formula  symmetry  system  theory  remark  result
VSTe  R-3m  -  HSE06  -  magnetic moment 0.4 μ_B/atom
Ti1 V2 W1  Immm  (100) biaxial strain, ε = -3%  MACE-MPA-0 (machine-learned potential)  -  energy relative to the unstrained structure 22.43 meV/atom; average in-plane normal stress (+ tensile, − compressive) -8.127 GPa
Cr1 Ti1 V4  F-43m  -  PBEsol  -  ρ 6.223 g/cc; mean distance to the closest neighbouring atom 2.566 Å; lattice parameter along the a axis 6.869 Å; ⟨d⟩ from the Cr site to its 16 NNs 2.880 Å
Cu2 W1 Zn1  P4/mmm  -  HSE06  without LO-TO splitting  highest optical phonon frequency at Γ 225 1/cm